Simulation summary

Formula; Symmetry; Case; Theory; Remark; Result
gold chromium sulfide (AuCrS₂); No. 166; (01-15)-oriented surface, half a plane of Au termination above S, from the bulk band edges; r2SCAN; -; conduction band minimum below the vacuum level 4.5 eV
SiSeS; No. 12; fluorine-for-selenium substitution, at the chemical potential limit most favorable to the defect; r²SCAN+rVV10 with HSE06 band edges; -; "ΔE_f(q = +1) with the Fermi energy at the VBM 0.47 eV; ΔE_f(q = 0) with the Fermi energy at the VBM 2.01 eV; ΔE_f(q = -1) with the Fermi energy at the VBM 4.41 eV"
FeSi-type RuGe; -; (100)-oriented surface, Ru termination above Ge, from the bulk band edges; HSE06; -; conduction band minimum below the vacuum level 4.0 eV
sodium lanthanum iridium oxide (NaLa₂IrO₆); No. 14; (010)-oriented surface, O termination above O and La, from the bulk band edges; HSE06; -; conduction band minimum below the vacuum level 3.8 eV
BaMnO₂Se; No. 63; (131)-oriented surface, MnO termination above O, from the bulk band edges; r2SCAN; -; conduction band minimum below the vacuum level 4.2 eV
scandium copper silicide (Sc₃Cu₄Si₄); No. 71; (100)-oriented surface, Sc₃Cu₄Si₄ termination above Sc₃Cu₄Si₄; r2SCAN; -; "outward displacement of the outermost Si atoms relative to the slab centre 0.09 Å; outward displacement of the outermost Cu atoms relative to the slab centre -0.13 Å; outward displacement of the outermost Sc atoms relative to the slab centre -0.08 Å"
Ca₄MgSi₂N₆; No. 70; lithium-for-magnesium substitution, at the chemical potential limit most favorable to the defect; r²SCAN with HSE06 band edges; further charges may be stable; "ΔE_f(q = 0) with the Fermi energy at the VBM 1.41 eV; ΔE_f(q = -1) with the Fermi energy at the VBM 2.00 eV"
molybdenite (MoS₂); No. 194; zinc-for-molybdenum substitution, at the chemical potential limit most favorable to the defect; r²SCAN+rVV10 with HSE06 band edges; further charges may be stable; "ΔE_f(q = 0) with the Fermi energy at the VBM 4.32 eV; ΔE_f(q = -1) with the Fermi energy at the VBM 4.69 eV; ΔE_f(q = -2) with the Fermi energy at the VBM 5.74 eV"
MgSeO₃; No. 62; zinc-for-magnesium substitution, at the chemical potential limit most favorable to the defect; r²SCAN with HSE06 band edges; further charges may be stable; E_form (E_F at midgap) 0.30 eV
cadmium zinc selenide (CdZn₃Se₄); No. 215; antisite selenium on the cadmium sublattice; DD-RSH-CAM; further charges may be stable; "E(+/2+) - E_VBM 0.49 eV; E_CBM - E(+/2+) 2.21 eV; E(0/+) - E_VBM 0.88 eV; E_CBM - E(0/+) 1.82 eV; E(2-/0) - E_VBM 2.22 eV; E_CBM - E(2-/0) 0.48 eV"
SnO2; -; Si migration by the vacancy mechanism, rutile, on Sn's site, paired with a vacancy of Sn, charge -4; HSE06; "r2SCAN's value in the smaller cell, where this and the later corrections are taken, differs from the larger cell's by 0.28 eV; this method missed its lab check"; [0 0 1] migration barrier 2.17 eV
α-Ga₄GeO₈; -; aluminum-for-germanium substitution; r²SCAN with HSE06 band edges; -; "zero-phonon transition energy for electron capture by the q = 0 defect 2.77 eV; Franck-Condon shift d_FC for capture of an electron by a center of charge 0 1.14 eV; mean phonon energy ħω for electron capture at q = 0 62 meV; Huang–Rhys factor (lower bound) for electron capture in the 0 charge state 18.4; classical electron capture barrier for charge state 0 0.58 eV; luminescence peak if a centre of charge 0 captures an electron radiatively 1.63 eV"
Si0.627Ge0.373; Fd-3m; random alloy; r2SCAN; -; "mixing energy 8.5 meV atom⁻¹; Ω (regular solution model) 0.036 eV per shared site; theoretical density 3.53 g/cc; unit-cell volume increase over the Vegard value -0.5 %"
paratellurite (TeO₂); -; interstitial copper; HSE06; -; "E(+/2+) - E_VBM 1.50 eV; E_CBM - E(+/2+) 2.65 eV; E(-/+) - E_VBM 2.83 eV; E_CBM - E(-/+) 1.32 eV"
α-Al₂O₃; -; carbon-for-aluminum substitution adjacent to an yttrium-for-aluminum substitution; PBE0; "C_Al–Y_Al(-4) has rearranged away from the named sites; the host may rearrange around C_Al–Y_Al(-4); C_Al–Y_Al(-5) can rearrange into a lower defect; C_Al–Y_Al(-5) has rearranged away from the named sites; the host may rearrange around C_Al–Y_Al(-5); C_Al–Y_Al(-5) may not be converged"; E(5-/4-) - E_VBM 7.14 eV
lead zirconium oxide (PbZrO₄); No. 88; lead monovacancy; r²SCAN with HSE06 band edges; -; "N_unpaired (q = +4) 0.00; N_unpaired (q = +2) 0.00; N_unpaired (q = +1) 1; N_unpaired (q = 0) 0.00; N_unpaired (q = -1) 1; N_unpaired (q = -2) 0.00"
CsHoZnTe3; Cmcm; N on Te's site, site 8f at 0 0.38 0.56, in the growth that favours it most; r²SCAN+rVV10 with HSE06 band edges; further charges may be stable; E_form (E_F at midgap) 1.41 eV
TiSi2-type RuAl₂; -; (010)-oriented surface, Al termination above Ru; r2SCAN; -; vacuum work function 4.9 eV
stannite-type Cu₂HgSnS₄; -; fluorine-for-sulfur substitution, at the chemical potential limit most favorable to the defect; r²SCAN with HSE06 band edges; further charges may be stable; "ΔE_f(q = +1) with the Fermi energy at the VBM 0.64 eV; ΔE_f(q = -1) with the Fermi energy at the VBM 2.00 eV"
barium tin telluride (Ba₂SnTe₅); No. 62; (010)-oriented surface, Ba termination above Te; r²SCAN+rVV10; -; vacuum work function 3.5 eV
barium iron nitride (Ba₂Fe₂N₃); No. 64; (100)-oriented surface, half a plane of Ba termination above Fe₂N₃; r2SCAN; -; surface energy γ 0.5 J/m^2
GaAlF6; R-3; (11-20) surface, ending in half a plane of F over half a plane of F and F, from the bulk band edges; r2SCAN; -; conduction band minimum below the vacuum level 5.1 eV
magnesium phosphide (MgP₄); No. 14; magnesium vacancy (V_Mg) diffusion, ion charge: 2, path: the easiest; r²SCAN on a learned potential's paths; -; activation barrier for hopping 1.84 eV
CoFeB; I4/mcm; random alloy; r2SCAN; -; formation energy -0.2 eV atom⁻¹
Zr₉Pt₁₁ intermetallic; No. 87; (100)-oriented surface, ZrPt (out of ZrPt₃) termination above Zr; r2SCAN; -; vacuum work function 3.7 eV
GeAsSe; No. 52; phosphorus-for-selenium substitution; HSE06; -; "E(0/+) - E_VBM 0.86 eV; E_CBM - E(0/+) 1.44 eV; E(-/0) - E_VBM 1.17 eV; E_CBM - E(-/0) 1.13 eV"
lithium praseodymium oxide (LiPrO₂); No. 14; antisite lithium on the praseodymium sublattice, at the chemical potential limit most favorable to the defect; r²SCAN with HSE06 band edges; further charges may be stable; "ΔE_f(q = 0) with the Fermi energy at the VBM 3.16 eV; ΔE_f(q = -1) with the Fermi energy at the VBM 3.82 eV; ΔE_f(q = -2) with the Fermi energy at the VBM 5.00 eV"
diamond (C); -; substitutional oxygen dopant adjacent to a substitutional sulfur dopant; HSE06; shallow levels aren't counted; highest stable charge state 2 e
InSiTe₃; No. 162; silicon monovacancy; r²SCAN+rVV10 with HSE06 band edges; further charges may be stable; "zero-phonon line (ZPL) for hole capture at q = -2 0.48 eV; relaxation energy for hole capture in charge state -2 0.07 eV; luminescence peak if a centre of charge -2 captures a hole radiatively 0.42 eV; PL FWHM (300 K, hole capture, initial charge -2) 0.14 eV"
half-Heusler MgPtSb; -; (100)-oriented surface, MgSb termination above Pt; r2SCAN; -; vacuum work function 4.0 eV
baddeleyite-type HfO₂; -; aluminum-for-hafnium substitution adjacent to a barium-for-hafnium substitution; r2SCAN; -; pairing energy for (Al_Hf-Ba_Hf)³⁻ from Al_Hf⁻ + Ba_Hf²⁻ (> 0 is attractive) 0.60 eV
SrMg₉Ga₃ intermetallic; No. 12; (001)-oriented surface, MgGa termination above 2 Mg; r2SCAN; -; vacuum work function 3.8 eV